r2SCAN predicts that the (001) surface of Ag2CdSiO4 (I-4) has a surface energy of 0.62 J/m².

the RPA on the volume (on r2SCAN's orbitals) predicts that HgSO4·H2O (Pna2_1) has a volume by the RPA of 10.50 Å³ per atom.

r2SCAN gives CaAuTl (Cmcm) a bulk modulus of 46 GPa.

r2SCAN+rVV10 gives Rb3Ag3Sb2 (R-3m) a volume of 32.8 Å³ per atom.

r2SCAN+U+rVV10 gives nickel(II) tellurite (Pnma) a density of 6.74 g/cm³ and an energy above competing phases of 25 meV/atom.

r2SCAN predicts that chalcopyrite MgSnP2 has an electronic permittivity by r2SCAN of 8.12.

r2SCAN+rVV10 predicts that SnSb2Te4 (R-3m) has a net magnetic moment of 0.00 μB per atom.

r2SCAN gives La2ZnPtO6 (P2_1/c) a density of 8.34 g/cm³, an energy above competing phases of -35 meV/atom and a cohesive energy of 5.66 eV/atom.

HSE06 predicts that cadmium diarsenide (I4_122) has a calculated band gap of 0.93 eV. As measured, it has a band gap of 1.0 eV (approximate value, crystalline).

HSEsol predicts that BiInTe2 (R-3m) has a net magnetic moment of 0.00 μB per atom.

spin-polarised G0W0@r2SCAN predicts that MgV2O5 (Cmcm) (start: r²SCAN) has a margin from the conduction edge up to the lowest empty d level by G0W0 from r2SCAN of 0.00 eV.

r2SCAN predicts that NaNi4As12 (Im-3) has a formation energy of -0.23 eV per atom.

r2SCAN predicts that GdMgPd (P-62m) (remark: the magnetic order is undecided) has a net magnetic moment of 2.54 μB per atom.

r2SCAN+DMFT at 600 K with a fixed double counting, paramagnetic predicts that Fe6GeB2 (C2/m) (double counting: fixed, bands: r2scan, kelvin: 600) has a paramagnet's gap by DMFT of 0.0 eV, a paramagnet's largest lasting local moment along one axis by DMFT of 2.30 μB and a largest instantaneous local moment along one axis by DMFT of 2.61 μB.

r2SCAN predicts that Ti6Si2B (P-62m) has a bulk modulus of 158 GPa.

r2SCAN predicts that ZnBeTe2 (I-42d) has a net magnetic moment of 0.00 μB per atom.